In the lab, unstrained Cs2SnCl6 (cubic, Fm-3m) shows a refractive index of 1.672 (at 589 nm). With PBE, we obtain for vacancy-ordered double perovskite Cs2SnCl6 [Fm-3m] (on the lattice of Tl2SnCl6) a lowest optical phonon at the zone centre (negative if imaginary) of 52.69 cm⁻¹, a mean electronic relative permittivity of 3.023, a long-wavelength refractive index (mean over directions) of 1.739 and a birefringence (extraordinary less ordinary index) of 0.000.
With PET-OMAD-S (machine-learned potential), we obtain for monoclinic ordered Ge$_{1.5}$Si$_{1.5}$N$_4$ [C2] (-3% strain along [001], no Poisson relaxation) an energy relative to the unstrained cell of 9.501 meV/atom and a uniaxial stress, positive in tension of -9.851 GPa.
With vdW-DF-C09, we obtain for β-MoB [Cmcm] a density of states within about 0.2 eV of the Fermi level of 0.439 states/eV per atom and a mean Fermi velocity of 5.821 10⁵ m/s.
Calculations on monoclinic CdHgV$_2$O$_7$ [C2] with PBEsol yield a mean electron effective mass of 1.29 m_e.
With PBEsol, we obtain for monoclinic Ti$_2$N$_2$O [Cc] a volume of 10.3 Å³/atom.
With PBE, we obtain for rhombohedral GaInO$_3$ [R-3c] a density of 6.891 g/cm³, a mean distance to the nearest neighbour of 2.023 Å, a lattice constant a of 5.384 Å, a lattice constant c of 13.39 Å and a mean distance from the Ga site to its 6 nearest neighbours of 2.010 Å.
Calculations on orthorhombic ordered Ca$_3$Si$_{0.5}$Ge$_{0.5}$O [Imm2] with MACE-MPA-0 (machine-learned potential) yield a lowest optical phonon at the zone centre (negative if imaginary) of -41.19 cm⁻¹.
With PET-MAD-S 1.6 (machine-learned potential), we obtain for CuIn2 [P-3m1] (at 1 GPa) (remark: without LO-TO splitting) a highest zone-center phonon frequency of 196 cm-1.
With MACE-MPA-0 (machine-learned potential), we obtain for 3C-germanium carbide (biaxially strained by -1% in the (001) plane) a volume of 12.2 Å³/atom.
With PBE+D3(BJ), we obtain for Mo4SSe3Te4 [P3m1] a formation energy of -0.49 eV/atom.
With PBEsol, we obtain for cubic PbSrTiZrO$_6$ [F-43m] (remark: without LO-TO splitting) a highest zone-center phonon frequency of 832 cm-1.
Calculations on tetragonal IrCu$_7$ [P4/mmm] (ε_[110] = -1.5%, uniaxial) with PBEsol yield a mean transverse strain of 0.520 %.